First-principles data

[DFT-PBEsol] CrLi2NaO4 (I-42m), Li_Cr×, 32-atom cell, from the pure elements (remark: doubtful): formation energy E_f = 6.39 eV
[WC] Y5CuIn4 (P4/mmm), (110) surface, 7.4 Å film: WF = 3.15 eV
[PET-OMat-S (machine-learned potential)] InSn2Te4 (I-42d): polycrystalline shear modulus in the Voigt-Reuss-Hill approximation = 11.19 GPa, E_Hill = 29.00 GPa, elastic modulus C11 = 49.84 GPa, elastic modulus C12 = 8.95 GPa, elastic modulus C13 = 17.51 GPa, elastic modulus C33 = 28.81 GPa
[HSE12s] C5HfNbTi3 (I4mm), (110) surface, 6.6 Å film: calculated E_g = 0.00 eV
[SevenNet-l3i5 (machine-learned potential)] zinc-blende ZnTe, Pt_Zn, 1 in 16: ΔE_sub = 1.26 eV
[SOGGA11] post-perovskite magnesium metagermanate (Cmcm), Ni_Ge, 1 in 6: ΔE_sub = 3.25 eV
[DFT (LDA)] Cu2GeSeTe2 (Imm2), (010) surface, 12.3 Å film (remark: doubtful): average DOS within approximately ±0.2 eV of the Fermi level = 0.324 states/eV per atom
[HLE16] AsGa3In2Sb4 (Imm2), (010) surface, 8.8 Å film: E_vac − E_CBM = 4.83 eV
[DFT-HSE06] θ-Al2Cu, Zr_Al, 6.25% Zr: average DOS within approximately ±0.4 eV of the Fermi level = 0.256 states/eV per atom
[BEEF-vdW] CaRhSi (P4/nmm), In_Si, 1 in 8 (remark: doubtful: it includes the strain energy of another functional's geometry): ΔE_sub = 0.97 eV
[BEEF-vdW] Ni3Fe (P4/mmm), (110) surface, 7.0 Å film: average DOS within approximately ±0.2 eV of the Fermi level = 1.262 states/eV per atom, spin polarisation near the Fermi level = -70.92 %, highest spin magnetic moment among all atomic sites = 2.965 μ_B
[r²SCAN+SOC] LaYRh2Ge4 (C2/m): average DOS within approximately ±0.4 eV of the Fermi level = 0.393 states/eV per atom
[HSE06+D3(BJ)] 1T-Ta2CS2 (P-3m1), sheet, 3 layers: average DOS within approximately ±0.2 eV of the Fermi level = 0.209 states/eV per atom
[B3LYP] ordered Ge0.8Si0.2 (I4_1/amd): calculated largest spacing between adjacent energy levels near the Fermi level = 1.570 eV, calculated energy gap between occupied and unoccupied states = 1.570 eV; vs experimental value: Ge0.8Si0.2 (alloy, Fd-3m): band gap = 0.86 eV (single crystal)
[DFT-PBEsol] In2SnTe (I-42d), Cd_In, 1 in 16: ΔE_sub = 0.40 eV
[SG4] Sr2ZrSnO6 (P21/c): calculated minimum direct band gap = 4.316 eV
[DFT-PBEsol] AlAu2Ba6 (Fmmm), (100) surface, 5.7 Å film: surface energy γ = 0.41 J m-2
[DFT-r2SCAN] Hf6MnZr2 (P-62m), Y_Zr, 1 in 6: ΔE_sub = 0.62 eV
[N12] CaMg2S3 (P-3m1) (remark: without LO-TO splitting): highest optical phonon frequency at Γ = 365 cm⁻¹
[MACE-MPA-0 (machine-learned potential)] KLiZnO2 (C2/m): volume per atom = 13.4 Å^3/atom
[DFT-PBEsol] copper (C2/m), Pt_Cu (site 1 of 2), 1 in 27: average DOS within approximately ±0.4 eV of the Fermi level = 0.287 states/eV per atom
[DFT-PBEsol] FeB-type zirconium monosilicide, (110) surface, 9.9 Å film: average DOS within approximately ±0.2 eV of the Fermi level = 0.448 states/eV per atom
[DFT-HSE06] ScIn2S4 (Imma), Al substituting for In (4-fold site), 1 in 8 (remark: doubtful: it includes the strain energy of another functional's geometry): ΔE_sub = -1.28 eV
[DFT-PBEsol] KP2RbZn2 (P-3m1), (11-20) surface, 6.1 Å film: E_vac − E_CBM = 2.76 eV